DFT results

gaseous CHFClBr, name: bromochlorofluoromethane by PBE0-D3(BJ)//ωB97X-D3(BJ) (remark: not checked against measurements; not a one-electron transition, so may not be a spectrum's first strong band) -> anion VDE (anion is a weakly bound complex of fragments) 3.63 eV
Cl-transfer step from adsorbed SiCl3 to the Mo(110) surface, SiCl3* → SiCl2* + Cl* by rev-vdW-DF2 (remark: not checked against measurements) -> reaction energy at infinite separation of the adsorbed species -0.94 eV
a-InGaO (In:Ga = 1:2), In atom (bonded to 6 O at 2.02 to 2.36 Å), melt-quench model no. 1, without defects by r²SCAN with semicore states (remark: such values missed their lab check, which had only other elements; a learned potential made the glass) -> ¹¹⁵In quadrupolar coupling constant C_Q -337 MHz
separation of gas-phase Al(O2CH) into neutral Al and O2CH fragments by ωB97M-V//ωB97X-D3(BJ) (remark: not checked against measurements) -> bond dissociation energy at 0 K 5.52 eV
the reaction CH2C(NH)NH2* → CH2C(N)NH2* + H* on Ni/Si-terminated NiSi(111) by harmonic transition-state theory on RPBE//rev-vdW-DF2 -> log10 of the forward rate constant in s⁻¹ at 200 °C 2.8, log10 of the forward rate constant in s⁻¹ at 300 °C 4.6, log10 of the forward rate constant in s⁻¹ at 400 °C 5.9, 300 °C reverse rate constant per site at unit coverages, log10(k/s⁻¹) 0.2
bare AlN(10-10) surface, surface N atom (bonded to 3 Al, and to Ga of the adsorbate; 0.1 Å above the adsorbate-free surface's top heavy atom) beside intact adsorbed GaMe3, adsorbed at a surface density of 1.08 × 10¹⁴ per cm² by r²SCAN+rVV10 (remark: partly dissociated, with a bond stretched by over 18%; at best metastable, as a reacted form is lower) -> shortest N–Al bond 1.82 Å, largest bonded N–Al distance 1.92 Å, distance from surface N to the bonded Ga atom of the adsorbate 1.97 Å
the gas-phase dissociative ionization e⁻ + BHI → BH⁺ + I + 2 e⁻ by PBE0-D3(BJ)//ωB97X-D3(BJ) (remark: not checked against measurements) -> Eth (thermochemical, 0 K) 12.73 eV
the reaction N2O* → N2* + O* on Ru(0001) precovered with 1.9 (EtCp) per nm², 1.59 nm² cell by harmonic transition-state theory on optB88-vdW//rev-vdW-DF2 (remark: the same calculation in rev-vdW-DF2 missed its lab check on clean surfaces' barriers; the barrier may be too high, as the path starts above the reactants' lowest state; the saddle has no imaginary mode on a rigid slab; the saddle is mainly another motion than the bond's breaking) -> log10 of the forward rate constant in s⁻¹ at 200 °C 7.9, log10 of the forward rate constant in s⁻¹ at 300 °C 8.8, log10 of the forward rate constant in s⁻¹ at 400 °C 9.5, 300 °C reverse rate constant per site at unit coverages, log10(k/s⁻¹) -14.9, log10 of the reactive uptake coefficient at 300 °C, excluding site blocking by the layer 0.0
reduced-density amorphous InGaZnO4 (ρ = 4.75 g cm⁻³), In atom (bonded to 5 O; 3.53 Å from the defect) at interstitial H (charge +1; as a hydroxyl; nearest metals In at 2.6 Å, In at 2.6 Å, Ga at 2.8 Å, Zn at 3.4 Å and In at 3.5 Å) by r2SCAN (remark: not checked against measurements; a learned potential made the glass; without the cell's charged background, about 0.2 eV higher per unit of positive charge; with the core hole its sign may differ) -> In 1s binding energy shift in the initial-state approximation, relative to the In mean in the pristine film -0.10 eV, initial-state contribution to the In 1s binding energy shift, referenced to the same atom with no defect present 0.00 eV
gaseous GaMe2(NHtBu), name: (tert-butylamido)dimethylgallium by binary-encounter-Bethe (BEB) theory on Hartree-Fock orbitals with an ωB97M-V threshold (remark: not checked against measurements) -> total electron ionization cross section at 10 eV 0.304 Å², total electron ionization cross section at 12 eV 0.869 Å², total electron ionization cross section at 15 eV 2.52 Å², total electron ionization cross section at 20 eV 7.38 Å², total electron ionization cross section at 30 eV 14.4 Å², total electron ionization cross section at 50 eV 20.4 Å²
amorphous Ga-Zn oxide (Ga:Zn = 1:5), O atom (neighbours Ga at 1.78 Å (which has 4 O), Ga at 1.83 Å (4 O), Zn at 2.00 Å (4 O)), defect-free, quenched sample 1 by HSE06 ΔSCF on r²SCAN geometries (remark: not checked against measurements; a learned potential made the glass) -> O 1s BE shift vs. mean O BE of the defect-free film 0.49 eV
(0001) surface of β-Si3N4 with 6.0 OH and 6.0 NH groups per square nanometre, reaction O-H* + HfCpCl3 → O-HfCl3* + CpH (HfCpCl3 = trichloro(cyclopentadienyl)hafnium), 1.50 nm² supercell, gas pressure 10 Pa by transition-state theory on rev-vdW-DF2//r²SCAN+rVV10 (remark: this method missed its lab check on sticking probabilities; includes a surface proton's move; the slab has a lower form; with estimated vibrations) -> log10 of the first-order rate constant for reaction of the adsorbed species, in s⁻¹, at 250 °C -1.6